With rSCAN, we obtain for ZrTi₅O₆ (P6̄2m, no. 189) (remark: doubtful: it includes the strain energy of another functional's geometry) a mixing energy relative to TiO and ZrO in the P6̄2m structure of 26.48 meV atom⁻¹.